Calculated properties

AlPt4Y2Si3 (P-4m2) by r2SCAN => unscreened plasma energy of the conduction electrons 4.79 eV, smallest principal Drude plasma energy ħω_p 3.58 eV, first (lowest) plasmon energy 18.07 eV, plasmonic figure of merit −ε′/ε″ at 633 nm 0.43, solar absorptance αs (opaque) 42 %, visible light transmittance of a 10 nm film 44 %
RhCr4Ta5 (P4/mmm) by r2SCAN => unscreened plasma energy of the conduction electrons 4.07 eV, smallest principal Drude plasma energy ħω_p 2.95 eV, first (lowest) plasmon energy 22.37 eV, solar absorptance αs (opaque) 41 %, visible light transmittance of a 10 nm film 16 %, width of the photon-energy range with hyperbolic dispersion 0.00 eV
CrRh4 (I4/m) by r2SCAN => unscreened plasma energy of the conduction electrons 6.61 eV, smallest principal Drude plasma energy ħω_p 6.54 eV, first (lowest) plasmon energy 9.33 eV, plasmonic figure of merit −ε′/ε″ at 633 nm 0.63, solar absorptance αs (opaque) 24 %, visible light transmittance of a 10 nm film 10 %
Ag5Au6 (C2/m) by r2SCAN => unscreened plasma energy of the conduction electrons 6.80 eV, smallest principal Drude plasma energy ħω_p 6.07 eV, plasmonic figure of merit −ε′/ε″ at 633 nm 3.0, solar absorptance αs (opaque) 21 %, visible light transmittance of a 10 nm film 52 %, width of the photon-energy range with hyperbolic dispersion 0.00 eV
Sn3Pt4MgBa2 (P-4m2) by r2SCAN => unscreened plasma energy of the conduction electrons 4.08 eV, smallest principal Drude plasma energy ħω_p 3.40 eV, first (lowest) plasmon energy 11.63 eV, plasmonic figure of merit −ε′/ε″ at 633 nm 0.36, solar absorptance αs (opaque) 41 %, visible light transmittance of a 10 nm film 37 %
Ru5Al4Sn (P4/mmm) by r2SCAN => unscreened plasma energy of the conduction electrons 6.81 eV, smallest principal Drude plasma energy ħω_p 6.29 eV, first (lowest) plasmon energy 22.39 eV, solar absorptance αs (opaque) 38 %, visible light transmittance of a 10 nm film 45 %, width of the photon-energy range with hyperbolic dispersion 0.00 eV
Pt2SrGe2 (I4/mmm) by r2SCAN => unscreened plasma energy of the conduction electrons 4.93 eV, smallest principal Drude plasma energy ħω_p 3.19 eV, first (lowest) plasmon energy 14.49 eV, plasmonic figure of merit −ε′/ε″ at 633 nm 0.90, solar absorptance αs (opaque) 37 %, visible light transmittance of a 10 nm film 46 %
Y3Rh2Sn4 (C2/m) by r2SCAN => unscreened plasma energy of the conduction electrons 2.77 eV, smallest principal Drude plasma energy ħω_p 2.05 eV, first (lowest) plasmon energy 14.20 eV, solar absorptance αs (opaque) 49 %, visible light transmittance of a 10 nm film 27 %, width of the photon-energy range with hyperbolic dispersion 0.00 eV
GaPd4La2As3 (P-4m2) by r2SCAN => unscreened plasma energy of the conduction electrons 4.07 eV, smallest principal Drude plasma energy ħω_p 3.36 eV, first (lowest) plasmon energy 13.16 eV, solar absorptance αs (opaque) 47 %, visible light transmittance of a 10 nm film 34 %, width of the photon-energy range with hyperbolic dispersion 0.00 eV
PtIr2Sc4 (R-3m) by r2SCAN => unscreened plasma energy of the conduction electrons 4.11 eV, first (lowest) plasmon energy 12.31 eV, plasmonic figure of merit −ε′/ε″ at 633 nm 0.01, solar absorptance αs (opaque) 46 %, visible light transmittance of a 10 nm film 23 %, width of the photon-energy range with hyperbolic dispersion 0.00 eV
Sn3Ge2Te6 (R-3m) by r²SCAN+rVV10 => unscreened plasma energy of the conduction electrons 2.84 eV, smallest principal Drude plasma energy ħω_p 2.14 eV, first (lowest) plasmon energy 15.64 eV, solar absorptance αs (opaque) 44 %, visible light transmittance of a 10 nm film 9 %, width of the photon-energy range with hyperbolic dispersion 0.00 eV
Ga6CuIrBa2 (R-3m) by r2SCAN => unscreened plasma energy of the conduction electrons 2.92 eV, smallest principal Drude plasma energy ħω_p 2.78 eV, first (lowest) plasmon energy 12.04 eV, solar absorptance αs (opaque) 42 %, visible light transmittance of a 10 nm film 21 %, width of the photon-energy range with hyperbolic dispersion 0.00 eV
Ag2Pd2Mg (C2/m) by r2SCAN => unscreened plasma energy of the conduction electrons 6.81 eV, smallest principal Drude plasma energy ħω_p 6.52 eV, plasmonic figure of merit −ε′/ε″ at 633 nm 0.60, solar absorptance αs (opaque) 31 %, visible light transmittance of a 10 nm film 38 %, width of the photon-energy range with hyperbolic dispersion 0.00 eV
Al4Au3Ba2Ge (P-4m2) by r2SCAN => unscreened plasma energy of the conduction electrons 3.98 eV, smallest principal Drude plasma energy ħω_p 2.10 eV, first (lowest) plasmon energy 11.62 eV, plasmonic figure of merit −ε′/ε″ at 633 nm 0.28, solar absorptance αs (opaque) 37 %, visible light transmittance of a 10 nm film 28 %
SrCa2Au6 (Immm) by r2SCAN => unscreened plasma energy of the conduction electrons 4.37 eV, smallest principal Drude plasma energy ħω_p 3.94 eV, first (lowest) plasmon energy 8.93 eV, plasmonic figure of merit −ε′/ε″ at 633 nm 0.07, solar absorptance αs (opaque) 46 %, visible light transmittance of a 10 nm film 34 %
ZnCuHf (Immm) by r2SCAN => unscreened plasma energy of the conduction electrons 5.40 eV, smallest principal Drude plasma energy ħω_p 4.29 eV, first (lowest) plasmon energy 15.28 eV, plasmonic figure of merit −ε′/ε″ at 633 nm 0.28, solar absorptance αs (opaque) 41 %, visible light transmittance of a 10 nm film 26 %